FePt₆Pd (P4/mmm) | PBEsol+SOC | magnetic moment 0.54 Bohr magnetons per atom
Rb₂MoOCl₅ (I4mm), (110) in-plane biaxial strain of -1% | r2SCAN | magnetic moment 0.11 Bohr magnetons per atom
SrV₂O₄ (Cmcm) | r2SCAN | magnetic moment 0.57 Bohr magnetons per atom
Ru₃CoAgAl₄ (Fmm2), (001) in-plane biaxial strain of +1.2% | PBEsol | magnetic moment 0.23 Bohr magnetons per atom
FeMn (Pm3̄m) | revTPSS (remark: doubtful: the result may owe much to the strain of another method's geometry) | magnetic moment 1.72 Bohr magnetons per atom
TiCo3Pt5 (Imm2) | r2SCAN | magnetic moment 0.68 Bohr magnetons per atom
Fe4NiGa2 (R-3m), -1.5% biaxial strain in the (0001) plane | MS-B86bl | magnetic moment 1.27 Bohr magnetons per atom
NbCo₃Ge₂ (P4/mmm) | LDA (remark: doubtful: the smearing may have much effect on the result) | magnetic moment 0.04 Bohr magnetons per atom
Pt₇Ni₄ (P1̄), (010) in-plane biaxial strain of +1% | PBEsol | magnetic moment 0.44 Bohr magnetons per atom
MnFe2PdPt2 (P4mm) | LDA (remark: not the ground state) | magnetic moment 1.77 Bohr magnetons per atom
Sr₂CuF₆ (Cmce) | HSE06 | magnetic moment 0.11 Bohr magnetons per atom
Co₃IrN (Pm3̄m) | PBEsol+SOC | magnetic moment 0.92 Bohr magnetons per atom
SrNi₂O₃ (Cmmm) | HSE06 (remark: doubtful) | magnetic moment 0.00 Bohr magnetons per atom
CoPt₇ (Fm3̄m) | PBEsol (remark: doubtful) | magnetic moment 0.48 Bohr magnetons per atom
VMn₂Ge (P4/mmm), (100) in-plane biaxial strain of +2.4% | PBEsol | magnetic moment 0.24 Bohr magnetons per atom
Cs₂NaMnH₆ (P3̄m1), (0001) in-plane biaxial strain of +1.5% | v2-sregTM | magnetic moment 0.20 Bohr magnetons per atom
NiOBr (Pmmn) | BEEF-vdW | magnetic moment 0.29 Bohr magnetons per atom
LaFeO₃ (Imma), (001) in-plane biaxial strain of +0.8% | PBEsol | magnetic moment 0.58 Bohr magnetons per atom; vs measured: unstrained LaFeO3 (orthorhombic perovskite, Pnma): saturation moment per atom = 0.0088 μB (single crystal, in a saturating field, weak ferromagnetic moment of canted antiferromagnet)
MoCo (Pm3̄m) | r2SCAN+SOC (remark: not the ground state) | magnetic moment 1.20 Bohr magnetons per atom
FeCo₂Ga₄ (I4/mmm), (001) in-plane biaxial strain of +2.4% | r2SCAN (remark: doubtful) | magnetic moment 0.02 Bohr magnetons per atom
PtNi₇ (P6̄m2) | PBEsol | magnetic moment 0.60 Bohr magnetons per atom
Mn₄Pd₈MgGaBi₂ (C2/m) | HISS | magnetic moment 1.19 Bohr magnetons per atom
Magnéli phase V₉O₁₇, (001) in-plane biaxial strain of -0.75% | HSE06 | magnetic moment 0.42 Bohr magnetons per atom
PtCoNi4 (Pmmm), on the lattice of MnCoNi4 | r2SCAN | magnetic moment 0.86 Bohr magnetons per atom
α-Fe2O3 (R-3c), at 10 GPa | r2SCAN (remark: doubtful: the run may have ended in a false, metastable or unconverged electronic or spin state) | magnetic moment 0.40 Bohr magnetons per atom; vs measured: Fe2O3 (α (hematite), R-3c) at ambient pressure: saturation moment per atom = 0.002 μB (in a saturating field, along perpendicular to [111], weak ferromagnetic moment of canted antiferromagnet)
Pd₉Ni₂Au (P4/mmm), at 9 GPa | mBEEF | magnetic moment 0.37 Bohr magnetons per atom
MnFe5Ni2 (I4/mmm) | LAK | magnetic moment 2.33 Bohr magnetons per atom
FeZn₇ (Fm3̄m) | MS1 | magnetic moment 0.26 Bohr magnetons per atom
MgMn₂B₂ (I4/mmm) | TM | magnetic moment 0.20 Bohr magnetons per atom
Ti3Pd2PtIn3 (P-62m) | HSE06 | magnetic moment 0.29 Bohr magnetons per atom
MnNi₇ (Cmmm) | PBEsol | magnetic moment 0.90 Bohr magnetons per atom
TiCo₄Cu (F4̄3m) | revTPSS (remark: doubtful) | magnetic moment 0.79 Bohr magnetons per atom